{"formula": "Zr2NbGe2", "sg": "P4/mbm", "xc": "revTPSS", "electronic DOS in a window of about ±0.2 eV centered on the Fermi energy [states/eV per atom]": 0.489}